harmonic transition-state theory on RPBE//rev-vdW-DF2 run on the reaction CH3CH2CH2* → CH3CH2CH* + H* on Mo/Si-terminated tetragonal MoSi2(110) finished: log10 k_fwd (s⁻¹) at 200 °C = 6.3, log10 k_fwd (s⁻¹) at 300 °C = 7.5, log10 k_fwd (s⁻¹) at 400 °C = 8.4, lg(k_rev/s⁻¹) at 300 °C, site-normalised, unit coverages = 7.3